a single Al adatom on Al(111) under 1.5% of biaxial compression; r2SCAN+rVV10; distance to the nearest Al atom (at its lowest site) 2.65 Å; height above the clean surface's outermost atom (at its lowest site) 1.98 Å; magnitude of its Hirshfeld spin moment (at its lowest site) 0.00 μB; energy in the hcp hollow less that in the fcc hollow -0.029 eV